Relaxed structures from a DFT study of a Si vacancy near the interface of HfO2/SiO2 on Si0.75Ge0.25(001) strained to Si

They can include metastable forms and reference structures, such as a clean host or a free molecule. Learned potentials proposed many of the starting structures, and made any amorphous part.

A periodic cell (Ge22H4Hf33O130Si99), relaxed in r2SCAN:
288
Lattice="10.8885 0 0 0 10.8885 0 1.0626 -0.3853 38.1647" pbc="T T T"
O 2.882 2.768 0.061
Si 4.07 3.893 0.2
O 8.324 8.143 0.16
Si 9.485 9.283 0.225
Si 1.615 1.774 0.322
Si 2.006 7.092 0.3
Si 4.111 9.386 0.316
Si 7.221 6.986 0.429
Si 7.57 1.821 0.481
Si 9.208 3.612 0.523
Ge 2.831 0.07 1.54
Si 0.267 8.18 1.536
Si 5.722 2.806 1.558
Si 3.067 5.516 1.622
Si 8.55 0.074 1.675
Ge 5.6 8.161 1.692
Ge 0.15 2.803 1.825
Ge 8.304 5.394 1.787
Ge 4.225 1.531 2.936
Si 9.862 6.769 2.954
Si 1.54 9.577 3.012
Ge 7.005 9.655 2.975
Ge 1.788 4.11 3.08
Si 4.318 6.769 3.139
Si 9.824 1.327 3.205
Si 6.888 4.08 3.158
Si 5.561 0.103 4.41
Si 8.347 2.713 4.439
Si 0.278 5.434 4.445
Si 2.908 8.199 4.383
Ge 8.411 8.154 4.384
Si 0.426 0.136 4.532
Si 5.431 5.258 4.555
Si 3.808 3.701 5.709
Si 6.969 1.373 5.774
Si 9.744 4.084 5.792
Si 6.934 6.728 5.788
Si 1.556 6.847 5.77
Si 4.267 9.557 5.787
Si 9.813 9.598 5.756
Si 1.875 1.666 5.885
Ge 8.357 -0.006 7.142
Ge 5.502 2.678 7.112
Ge 2.854 5.397 7.144
Si 2.971 0.061 7.209
Si 0.225 2.746 7.202
Si 8.372 5.458 7.153
Si 5.636 8.162 7.152
Ge 11.049 8.155 7.171
Si 9.73 1.361 8.529
Ge 6.929 4.104 8.495
Si 4.291 6.767 8.511
Si 6.998 9.508 8.549
Ge 1.546 9.569 8.544
Si 4.301 1.336 8.649
Si 1.495 4.123 8.616
Si 9.685 6.796 8.585
Si 11.016 -0.008 9.925
Ge 8.309 2.686 9.921
Si 2.927 2.781 9.922
Si 5.603 5.449 9.941
Ge 2.937 8.142 9.93
Si 8.336 8.169 9.949
Si 5.695 -0.011 9.96
Si 11.041 5.462 9.98
Si 1.53 1.383 11.147
Si 9.644 4.102 11.281
Si 1.532 6.807 11.336
Si 6.955 6.811 11.289
Si 4.349 9.523 11.284
Si 6.99 1.326 11.407
Si 4.287 4.101 11.37
Si 9.672 9.531 11.361
Ge 2.936 0.079 12.508
Ge 11.014 2.647 12.542
Si 2.947 5.523 12.708
Ge 8.293 5.457 12.708
Si 11.072 8.174 12.697
Si 8.319 -0.038 12.812
Si 5.64 2.714 12.769
Ge 5.651 8.164 12.757
Ge 1.526 4.06 13.881
Si 1.621 9.585 13.892
Si 4.262 1.311 14.077
Si 9.744 1.306 14.079
Si 9.714 6.833 14.082
Si 6.952 4.083 14.181
Si 4.205 6.893 14.199
Ge 7.005 9.505 14.353
Si 2.615 2.493 15.229
Si 10.891 5.198 15.239
Si 0.524 0.168 15.314
Si 8.686 2.952 15.336
Si 3.232 8.755 15.368
Si 5.029 10.403 15.409
Si 5.808 5.743 15.462
Si 8.226 7.816 15.633
O 1.547 1.369 15.754
O 9.791 4.088 15.811
O 7.036 6.733 15.896
H 0.774 5.809 16.342
O 3.046 3.301 16.571
O 8.16 2.175 16.677
O 11.166 10.238 16.721
H 5.272 -0.051 16.815
O 2.451 8.639 16.841
O 5.082 5.408 16.885
O 8.873 8.059 17.13
Si 1.25 9.352 17.694
O 6.47 3.56 18.042
Si 2.578 3.365 18.119
Si 7.844 2.711 18.171
O 1.055 3.963 18.238
O 10.012 5.894 18.168
Si 5.296 4.646 18.285
Si 9.763 7.484 18.369
O 11.194 8.236 18.388
O 2.665 1.88 18.729
O 9.216 3.451 18.666
O 3.814 4.194 18.799
Si 10.49 4.476 18.816
O 1.932 10.25 18.857
O 7.417 1.507 19.137
O 5.925 5.571 19.458
Si 2.048 0.75 19.688
O 8.983 7.728 19.799
O 11.441 1.282 20.057
O 6.652 10.07 20.149
Si 7.515 0.546 20.419
O 10.718 4.727 20.387
O 9.113 0.261 20.595
O 2.915 0.572 21.036
Si 6.373 5.187 20.97
Si 10.373 1.035 21.219
O 7.819 4.531 21.238
Si 9.183 7.989 21.392
Hf 5.985 8.799 21.48
O 5.273 4.154 21.603
O 6.371 6.66 21.673
O 10.354 8.952 21.745
O 7.065 1.208 21.815
O 3.24 5.755 21.828
Hf 9.704 4.463 21.993
O 4.133 8.229 22.044
O 10.013 2.417 22.066
O 9.31 6.579 22.247
O 7.844 8.571 22.222
O 2.839 3.14 22.33
O 1.535 7.693 22.316
Si 3.876 4.363 22.357
O 11.024 0.278 22.5
Si 2.999 7.183 22.534
O 5.376 10.278 22.742
Hf 3.135 1.032 22.948
O 11.278 4.813 23.309
Hf 0.678 9.233 23.287
Hf 7.568 6.637 23.498
O 2.569 9.954 23.451
Hf 6.565 0.848 23.702
O 4.889 1.956 23.746
O 1.577 1.81 23.895
O 3.826 4.598 24.014
O 6.456 5.008 23.982
Hf 10.421 1.538 24.122
O 8.846 4.864 24.115
O 8.395 1.98 24.172
O 3.333 7.206 24.21
O 5.865 7.616 24.201
Hf 1.831 3.825 24.336
Hf 4.423 9.194 24.291
O 11.449 7.828 24.824
Hf 10.417 6.032 24.896
O 10.623 10.6 24.898
O 8.717 7.453 24.951
Hf 5.025 5.923 25.147
O 6.207 10.145 25.057
O 3.703 0.333 25.22
Hf 7.489 3.606 25.175
O 10.987 3.071 25.421
O 1.366 5.479 25.629
O 6.567 1.671 25.71
Hf 4.528 2.198 25.881
O 2.703 3.009 26.062
O 5.574 4.011 26.093
Hf 2.142 7.315 26.174
O 3.702 8.77 26.194
O 6.686 6.273 26.484
O 3.746 6.023 26.671
O 8.59 9.77 26.685
O 9.778 5.997 26.771
Hf 6.806 -0.245 26.921
Hf 8.286 7.587 26.946
O 1.443 0.774 27.012
O 1.268 9.119 27.032
Hf 10.51 10.419 26.952
O 7.983 3.758 27.066
Hf 3.007 10.472 27.068
O 9.912 1.452 27.196
Hf 0.927 2.715 27.321
O 4.678 0.89 27.514
O 6.483 8.816 27.721
Hf 6.498 4.917 28.053
O 1.93 6.902 28.234
O 9.961 7.946 28.183
O 7.254 1.134 28.352
O 10.378 3.915 28.363
Hf 8.865 2.497 28.538
O 2.229 3.792 28.482
O 4.893 3.671 28.617
Hf 3.367 5.472 28.656
O 8.011 6.174 28.709
Hf 9.944 5.856 28.914
O 5.212 6.39 29.01
O 2.759 9.72 29.031
O 10.608 10.334 29.036
Hf 0.821 8.512 29.142
Hf 5.586 1.882 29.363
O 0.914 1.869 29.507
O 7.288 3.474 29.563
Hf 5.755 8.328 29.553
O 5.398 10.484 29.82
O 3.717 1.508 30.057
O 11.055 6.939 30.279
O 9.267 1.884 30.433
Hf 2.345 2.97 30.362
O 2.896 5.112 30.544
O 7.371 8.203 30.532
Hf 10.888 0.492 30.744
Hf 3.596 10.364 30.683
O 9.526 4.671 30.895
O 0.907 9.363 31.05
O 4.393 8.472 31.053
O 5.841 2.504 31.393
Hf 7.917 3.248 31.555
O 1.933 0.86 31.761
O 1.043 3.691 31.813
Si 10.564 4.509 32.114
Si 7.699 8.405 32.102
O 3.491 3.379 32.235
O 7.065 4.932 32.241
Hf 11.152 7.874 32.309
O 9.869 0.093 32.434
O 2.381 7.213 32.422
O 9.159 7.844 32.368
O 7.449 9.954 32.472
Hf 2.502 5.185 32.622
Si 4.822 2.595 32.668
O 7.796 1.708 32.785
O 11.223 5.817 32.784
O 6.488 7.593 32.919
O 3.191 9.836 32.862
O 4.25 1.11 33.033
Si 8.397 0.249 33.078
Si 2.733 0.477 33.149
O 4.713 5.944 33.107
Hf 4.041 7.953 33.121
O 9.742 3.594 33.214
Si 6.363 5.94 33.256
O 5.445 3.304 33.997
O 11.176 8.731 34.099
O 1.912 0.791 34.468
O 2.427 5.195 34.584
O 8.258 0.068 34.702
O 7.169 5.844 34.673
Si 9.97 3.446 34.875
O 3.396 7.614 34.977
O 11.499 2.902 35.21
O 8.782 2.515 35.415
O 9.626 4.924 35.42
O 9.238 7.48 35.413
O 3.486 2.543 35.472
Si 5.115 2.797 35.527
Si 10.739 8.145 35.531
Si 1.948 1.979 35.583
Si 8.475 6.066 35.628
Si 2.42 6.451 35.601
Si 7.813 1.24 35.72
O 6.2 1.57 35.692
O 11.798 6.974 35.876
O 5.441 3.819 36.755
O 10.809 9.21 36.79
O 1.845 1.307 37.052
O 2.827 5.893 37.075
O 7.876 5.984 37.137
O 8.182 0.766 37.212
H 5.859 9.576 37.292
H 10.756 3.724 37.383
O 4.049 7.925 37.975

A periodic cell (Ge22H4Hf33O130Si99), relaxed in r2SCAN:
288
Lattice="10.8885 0 0 0 10.8885 0 1.0626 -0.3853 38.1647" pbc="T T T"
O 8.301 8.155 0.123
O 2.888 8.587 0.057
O 2.749 2.763 0.152
Si 9.492 9.266 0.194
Si 2.077 7.184 0.346
Si 1.513 1.729 0.405
Si 4.066 3.695 0.356
Si 7.161 7.032 0.386
Si 7.438 1.791 0.539
Si 9.035 3.582 0.473
Si 4.018 9.657 0.601
Si 0.221 8.116 1.517
Si 8.558 0.058 1.611
Si 3.125 5.522 1.624
Ge 8.209 5.398 1.721
Ge 5.577 8.238 1.664
Ge 10.855 2.816 1.756
Si 5.632 2.492 1.906
Ge 2.727 0.298 1.999
Ge 1.532 4.24 2.91
Si 9.766 6.756 2.919
Ge 7.047 9.66 2.942
Si 1.415 9.499 3.035
Si 6.881 4.05 3.135
Si 4.34 6.817 3.128
Si 9.747 1.312 3.19
Si 5.623 0.274 4.137
Ge 2.814 2.464 4.073
Ge 8.363 8.126 4.349
Si 8.349 2.739 4.441
Si 0.194 5.512 4.422
Si 2.895 8.22 4.363
Si 5.606 5.419 4.506
Si 0.152 10.799 4.513
Si 4.182 3.929 5.602
Si 4.3 9.681 5.612
Si 6.96 1.378 5.713
Si 1.562 6.852 5.733
Si 1.52 1.33 5.768
Si 9.731 4.114 5.773
Si 6.984 6.803 5.803
Si 9.664 9.471 5.799
Si 2.948 0.043 7.108
Ge 8.293 -0.023 7.128
Ge 5.569 2.702 7.092
Si 11.07 2.729 7.138
Ge 2.876 5.377 7.053
Si 5.611 8.242 7.07
Si 8.379 5.475 7.155
Ge 11.051 8.125 7.164
Si 4.282 6.793 8.426
Si 9.698 1.355 8.488
Si 1.52 4.084 8.523
Ge 6.958 4.108 8.496
Si 6.949 9.517 8.541
Ge 1.558 9.561 8.501
Si 4.261 1.361 8.551
Si 9.695 6.787 8.588
Si 5.644 0.014 9.913
Si 11.013 -0.008 9.871
Ge 8.319 2.686 9.912
Si 2.923 2.778 9.877
Si 11.069 5.429 9.927
Si 5.598 5.477 9.883
Ge 2.936 8.132 9.891
Si 8.324 8.175 9.92
Si 1.522 1.382 11.106
Si 4.284 4.116 11.316
Si 9.669 4.091 11.256
Si 1.536 6.792 11.296
Si 6.95 6.813 11.257
Si 4.335 9.526 11.251
Si 9.669 9.537 11.319
Si 6.969 1.327 11.368
Ge 2.92 0.075 12.475
Ge 11.028 2.643 12.526
Si 11.068 8.169 12.649
Si 5.631 2.726 12.727
Si 2.952 5.523 12.679
Ge 8.3 5.456 12.665
Ge 5.653 8.172 12.727
Si 8.311 -0.034 12.773
Ge 1.538 4.059 13.863
Si 1.612 9.578 13.859
Si 4.254 1.315 14.033
Si 9.741 1.304 14.05
Si 9.714 6.835 14.045
Si 6.954 4.084 14.142
Si 4.211 6.893 14.173
Ge 7.012 9.507 14.325
Si 2.619 2.489 15.21
Si 10.89 5.201 15.206
Si 0.519 0.163 15.287
Si 8.685 2.954 15.306
Si 3.233 8.759 15.334
Si 5.819 5.742 15.437
Si 5.029 10.41 15.368
Si 8.237 7.818 15.611
O 1.545 1.364 15.721
O 9.788 4.093 15.776
O 7.045 6.736 15.865
H 0.764 5.816 16.313
O 8.16 2.183 16.65
O 3.058 3.28 16.559
O 11.17 10.24 16.7
H 5.265 -0.038 16.773
O 2.458 8.648 16.81
O 5.114 5.393 16.867
O 8.887 8.047 17.109
Si 1.26 9.357 17.671
Si 2.591 3.361 18.107
O 6.473 3.534 18.053
Si 7.859 2.701 18.154
O 1.068 3.961 18.218
O 10.03 5.893 18.162
Si 5.314 4.638 18.274
Si 9.778 7.483 18.354
O 11.207 8.239 18.367
O 9.229 3.45 18.64
O 2.679 1.884 18.733
O 3.824 4.201 18.78
Si 10.505 4.471 18.803
O 1.947 10.254 18.832
O 7.462 1.481 19.114
O 5.945 5.562 19.449
Si 2.063 0.744 19.681
O 9.005 7.731 19.789
O 0.564 1.269 20.053
O 6.671 10.063 20.144
Si 7.536 0.539 20.412
O 10.733 4.709 20.375
O 9.13 0.246 20.609
O 2.927 0.56 21.03
Si 6.397 5.177 20.961
Si 10.393 1.022 21.222
O 7.843 4.52 21.23
Si 9.207 7.981 21.384
Hf 6.01 8.789 21.475
O 5.298 4.144 21.599
O 6.396 6.649 21.668
O 10.382 8.938 21.744
O 7.076 1.212 21.799
O 3.267 5.745 21.831
Hf 9.728 4.453 21.99
O 10.038 2.407 22.067
O 4.161 8.219 22.052
O 9.331 6.568 22.235
O 7.869 8.562 22.216
O 2.866 3.13 22.329
O 1.563 7.683 22.317
Si 3.904 4.352 22.359
O 11.049 0.268 22.501
Si 3.027 7.171 22.539
O 5.404 10.268 22.736
Hf 3.158 1.021 22.942
O 11.304 4.801 23.308
Hf 0.704 9.221 23.287
Hf 7.593 6.624 23.495
O 2.595 9.944 23.451
Hf 6.59 0.844 23.691
O 4.912 1.946 23.742
O 1.604 1.801 23.895
O 3.855 4.586 24.017
O 6.483 4.996 23.988
Hf 10.448 1.529 24.125
O 8.873 4.853 24.112
O 8.421 1.972 24.169
O 3.36 7.194 24.213
O 5.894 7.603 24.206
Hf 1.858 3.815 24.339
Hf 4.453 9.184 24.289
O 11.475 7.815 24.824
Hf 10.444 6.019 24.898
O 10.65 10.592 24.899
O 8.743 7.438 24.95
O 6.237 10.14 25.049
O 3.731 0.324 25.217
Hf 7.517 3.596 25.182
Hf 5.053 5.91 25.155
O 11.015 3.06 25.426
O 1.394 5.468 25.63
O 6.593 1.663 25.705
Hf 4.554 2.187 25.881
O 2.73 3 26.066
O 5.601 3.999 26.101
Hf 2.171 7.304 26.176
O 3.73 8.761 26.191
O 6.716 6.259 26.494
O 3.774 6.01 26.679
O 8.62 9.758 26.687
O 9.804 5.983 26.774
Hf 6.837 -0.249 26.913
Hf 8.316 7.573 26.947
O 1.471 0.766 27.014
O 1.295 9.108 27.03
Hf 10.539 10.411 26.955
O 8.01 3.744 27.076
Hf 3.036 10.465 27.063
O 9.94 1.442 27.201
Hf 0.959 2.706 27.329
O 4.703 0.885 27.515
O 6.504 8.812 27.709
Hf 6.527 4.905 28.066
O 1.962 6.894 28.237
O 9.99 7.931 28.187
O 7.28 1.125 28.352
O 10.405 3.903 28.371
Hf 8.893 2.482 28.547
O 2.26 3.784 28.492
O 4.925 3.666 28.638
Hf 3.398 5.464 28.671
O 8.041 6.159 28.721
Hf 9.974 5.843 28.92
O 5.245 6.385 29.015
O 2.786 9.717 29.022
O 10.639 10.322 29.038
Hf 0.853 8.501 29.14
Hf 5.621 1.872 29.384
O 0.945 1.862 29.517
Hf 5.791 8.329 29.543
O 7.318 3.45 29.581
O 5.429 10.488 29.825
O 3.748 1.507 30.067
O 11.089 6.925 30.28
O 9.296 1.859 30.441
Hf 2.375 2.967 30.38
O 7.414 8.222 30.515
O 2.917 5.105 30.557
Hf 10.923 0.478 30.75
Hf 3.617 10.364 30.674
O 9.566 4.645 30.921
O 4.415 8.465 31.025
O 0.949 9.35 31.047
O 5.877 2.484 31.433
Hf 7.956 3.217 31.573
O 1.965 0.858 31.77
O 1.082 3.671 31.845
Si 10.601 4.486 32.143
Si 7.741 8.396 32.088
O 3.536 3.382 32.247
O 7.085 4.902 32.231
Hf 11.193 7.852 32.3
O 9.915 0.07 32.443
O 2.419 7.2 32.414
O 9.198 7.826 32.356
O 7.493 9.936 32.489
Si 4.858 2.598 32.712
Hf 2.543 5.176 32.65
O 7.845 1.683 32.814
O 11.261 5.799 32.806
O 3.238 9.838 32.834
O 6.52 7.575 32.883
Si 8.448 0.222 33.102
O 4.273 1.119 33.077
O 4.744 5.938 33.096
Hf 4.091 7.954 33.081
Si 2.766 0.468 33.158
O 9.776 3.568 33.241
Si 6.393 5.925 33.235
O 5.438 3.312 34.066
O 11.233 8.7 34.091
O 1.939 0.751 34.481
O 2.509 5.234 34.617
O 7.21 5.836 34.643
O 8.325 0.025 34.727
Si 9.988 3.401 34.905
O 3.456 7.685 34.946
O 11.521 2.856 35.24
O 8.794 2.468 35.437
O 9.638 4.882 35.445
O 9.303 7.438 35.39
O 3.497 2.497 35.541
Si 10.794 8.119 35.523
O 6.194 1.462 35.593
Si 1.961 1.914 35.625
Si 5.131 2.713 35.578
Si 8.504 6.047 35.612
Si 2.516 6.516 35.602
Si 7.811 1.193 35.722
O 11.879 6.98 35.908
O 10.829 9.199 36.766
O 5.529 3.579 36.912
O 1.839 1.21 37.079
O 7.85 6.009 37.097
O 3.042 6.055 37.068
O 8.049 0.772 37.253
H 10.637 3.59 37.324
H 5.637 9.976 37.579

A periodic cell (Ge22H4Hf33O130Si99), relaxed in r2SCAN:
288
Lattice="10.8885 0 0 0 10.8885 0 1.0626 -0.3853 38.1647" pbc="T T T"
O 8.502 8.018 0.1
Si 9.541 9.274 0.175
Si 9.112 3.599 0.315
Si 4.227 3.966 0.303
Si 2.144 7.242 0.303
Si 7.556 1.791 0.424
Si 7.403 6.857 0.386
Si 4.341 9.398 0.472
O 3.25 2.644 0.698
Ge 0.235 2.699 1.032
Si 0.396 8.263 1.496
Si 8.542 0.014 1.57
Si 5.951 2.98 1.59
Si 3.161 5.615 1.598
Ge 5.79 7.979 1.609
Ge 8.53 5.358 1.761
Si 3.916 2.02 2.13
Ge 3.717 10.66 2.383
Ge 1.53 4.216 2.674
Si 10.018 1.279 2.846
Si 9.977 6.845 2.926
Ge 7.125 9.508 2.925
Si 4.457 6.755 3.136
Si 1.725 9.495 3.078
Si 7.145 4.127 3.19
Ge 2.929 2.84 4.152
Si 5.509 10.664 4.196
Si 8.536 2.602 4.279
Si 0.245 5.399 4.31
Ge 8.519 8.123 4.319
Si 0.356 -0.018 4.369
Si 2.991 8.054 4.443
Si 5.771 5.433 4.523
Si 6.964 1.254 5.486
Si 1.709 1.376 5.671
Si 9.821 4 5.708
Si 4.309 4.057 5.687
Si 1.626 6.675 5.717
Si 9.842 9.52 5.69
Si 7.153 6.8 5.808
Si 4.362 9.406 5.805
Ge 8.356 -0.05 6.999
Ge 5.682 2.624 6.986
Si 3.039 0.003 7.077
Si 0.317 2.672 7.09
Ge 2.985 5.378 7.145
Si 8.5 5.392 7.109
Ge 0.254 8.081 7.071
Si 5.751 8.105 7.184
Si 9.772 1.312 8.409
Ge 7.045 4.037 8.436
Si 4.375 1.313 8.501
Si 1.613 4.023 8.525
Si 4.379 6.736 8.522
Si 9.8 6.742 8.531
Ge 1.637 9.512 8.45
Si 7.09 9.489 8.521
Si 11.072 -0.067 9.813
Si 5.753 -0.024 9.879
Ge 8.414 2.641 9.867
Si 3.025 2.712 9.855
Si 5.695 5.374 9.892
Si 11.163 5.394 9.899
Ge 3.02 8.127 9.897
Si 8.433 8.119 9.891
Si 1.597 1.317 11.063
Si 9.749 4.059 11.222
Si 7.042 6.759 11.23
Si 4.428 9.511 11.237
Si 7.061 1.292 11.341
Si 4.368 4.041 11.321
Si 1.622 6.755 11.279
Si 9.76 9.483 11.299
Ge 2.999 0.042 12.466
Ge 11.103 2.595 12.483
Si 11.151 8.12 12.641
Si 8.39 -0.083 12.742
Si 5.718 2.668 12.727
Ge 8.384 5.413 12.654
Si 3.032 5.476 12.659
Ge 5.729 8.123 12.695
Ge 1.602 4.016 13.832
Si 1.689 9.536 13.844
Si 4.326 1.28 14.039
Si 9.807 1.268 14.022
Si 9.789 6.794 14.043
Si 7.026 4.048 14.134
Si 4.278 6.86 14.152
Ge 7.08 9.463 14.295
Si 2.675 2.456 15.201
Si 10.961 5.151 15.196
Si 0.581 0.122 15.258
Si 8.748 2.911 15.301
Si 3.295 8.723 15.335
Si 5.877 5.709 15.423
Si 5.1 10.362 15.355
Si 8.296 7.784 15.597
O 1.609 1.318 15.696
O 9.861 4.042 15.768
O 7.108 6.696 15.854
H 0.841 5.754 16.306
O 8.213 2.149 16.648
O 3.062 3.26 16.558
O 11.217 10.203 16.671
H 5.355 -0.094 16.76
O 5.144 5.38 16.846
O 2.513 8.63 16.813
O 8.926 8.039 17.099
Si 1.301 9.335 17.662
O 6.5 3.524 18.008
Si 7.88 2.685 18.142
Si 2.601 3.347 18.107
O 1.083 3.957 18.238
O 10.052 5.884 18.153
Si 5.335 4.619 18.253
Si 9.808 7.474 18.351
O 11.244 8.22 18.358
O 9.241 3.442 18.639
O 2.67 1.875 18.745
O 3.847 4.179 18.761
Si 10.514 4.465 18.81
O 1.958 10.246 18.83
O 7.458 1.485 19.118
O 5.954 5.533 19.44
Si 2.047 0.734 19.688
O 9.03 7.728 19.783
O 11.428 1.245 20.051
O 6.635 10.076 20.155
Si 7.508 0.548 20.424
O 10.712 4.71 20.386
O 9.099 0.247 20.632
O 2.898 0.563 21.047
Si 6.361 5.175 20.97
Si 10.37 1.022 21.23
O 7.805 4.523 21.26
Si 9.185 7.983 21.384
Hf 5.968 8.803 21.487
O 5.251 4.156 21.608
O 6.347 6.653 21.665
O 7.038 1.226 21.806
O 3.224 5.759 21.846
O 10.342 8.954 21.767
Hf 9.697 4.46 21.997
O 4.116 8.234 22.05
O 10.01 2.411 22.067
O 9.301 6.574 22.241
O 7.834 8.557 22.201
O 2.82 3.144 22.341
O 1.521 7.698 22.335
Si 3.859 4.365 22.373
O 11.029 0.282 22.516
Si 2.988 7.189 22.55
O 5.369 10.279 22.75
Hf 3.11 1.04 22.959
O 11.258 4.811 23.325
Hf 0.666 9.236 23.306
Hf 7.551 6.632 23.492
O 2.559 9.959 23.471
Hf 6.543 0.866 23.7
O 4.863 1.961 23.754
O 1.56 1.822 23.917
O 3.809 4.599 24.032
O 6.436 5.013 24.008
Hf 10.403 1.546 24.134
O 8.826 4.865 24.122
O 8.374 1.99 24.182
O 3.32 7.214 24.225
O 5.852 7.621 24.204
Hf 4.412 9.204 24.309
Hf 1.813 3.835 24.361
O 11.421 7.835 24.841
Hf 10.39 6.037 24.91
O 10.597 10.615 24.92
O 8.682 7.448 24.96
O 6.188 10.164 25.063
O 3.683 0.348 25.244
Hf 7.468 3.615 25.203
Hf 5.006 5.934 25.169
O 10.959 3.073 25.444
O 1.339 5.489 25.644
O 6.542 1.686 25.721
Hf 4.499 2.21 25.903
O 2.675 3.021 26.09
O 5.547 4.022 26.124
Hf 2.12 7.327 26.189
O 3.676 8.785 26.207
O 6.647 6.292 26.519
O 3.718 6.032 26.687
O 8.564 9.769 26.704
O 9.743 6.001 26.783
Hf 6.795 -0.22 26.927
O 1.412 0.787 27.041
Hf 8.258 7.588 26.962
O 1.244 9.134 27.048
Hf 10.482 10.43 26.98
O 7.943 3.768 27.101
Hf 2.982 10.487 27.092
O 9.872 1.458 27.234
Hf 0.891 2.725 27.348
O 4.633 0.923 27.549
O 6.418 8.87 27.742
Hf 6.456 4.928 28.091
O 1.905 6.921 28.244
O 9.938 7.955 28.192
O 7.202 1.14 28.391
O 10.338 3.918 28.386
O 2.18 3.823 28.504
Hf 8.817 2.504 28.573
O 4.845 3.696 28.673
Hf 3.341 5.492 28.684
O 7.987 6.176 28.726
Hf 9.916 5.866 28.932
O 5.175 6.431 29.03
O 2.743 9.74 29.052
O 10.586 10.343 29.068
Hf 11.697 8.53 29.152
Hf 5.527 1.87 29.423
O 0.894 1.876 29.555
O 7.237 3.47 29.605
Hf 5.67 8.392 29.567
O 5.318 10.542 29.902
O 3.643 1.525 30.126
O 11.033 6.961 30.29
Hf 2.308 3.02 30.388
O 9.237 1.896 30.463
O 7.302 8.225 30.515
O 2.854 5.159 30.569
Hf 10.86 0.509 30.786
Hf 3.485 10.401 30.762
O 9.48 4.7 30.9
O 4.32 8.518 31.086
O 0.94 9.385 31.061
O 5.778 2.506 31.461
Hf 7.873 3.248 31.59
O 1.005 3.728 31.821
O 1.84 0.879 31.92
Si 10.517 4.525 32.118
Si 7.655 8.413 32.081
O 3.445 3.42 32.251
O 7.021 4.923 32.288
O 9.125 7.871 32.336
Hf 11.125 7.883 32.299
O 9.815 0.068 32.445
O 2.339 7.231 32.449
O 7.389 9.956 32.463
Si 4.748 2.617 32.732
Hf 2.457 5.209 32.661
O 7.746 1.698 32.802
O 11.168 5.83 32.807
O 6.454 7.598 32.906
O 3.144 9.869 32.947
Si 8.341 0.235 33.081
O 4.669 5.97 33.131
Hf 4.008 7.987 33.129
O 4.151 1.162 33.155
O 9.7 3.55 33.173
Si 2.647 0.493 33.316
Si 6.315 5.957 33.275
O 5.324 3.339 34.078
O 11.169 8.72 34.091
O 2.421 5.238 34.627
O 8.197 0.054 34.703
O 1.907 0.752 34.714
O 7.12 5.888 34.697
Si 9.927 3.414 34.844
O 3.373 7.69 34.987
O 11.438 2.882 35.212
O 9.609 4.931 35.288
O 8.707 2.52 35.395
O 9.23 7.484 35.403
Si 10.735 8.142 35.523
Si 5.017 2.766 35.591
Si 8.477 6.06 35.584
Si 2.432 6.513 35.619
Si 7.734 1.241 35.694
O 6.123 1.553 35.677
O 3.406 2.524 35.663
Si 1.851 1.987 35.833
O 11.795 6.984 35.918
O 10.813 9.242 36.747
O 5.364 3.756 36.837
O 7.969 5.883 37.117
O 2.96 6.045 37.082
O 8.067 0.761 37.193
H 10.391 3.854 37.176
O 1.638 1.634 37.391
H 5.963 9.809 37.52
O 4.113 8.172 38.08
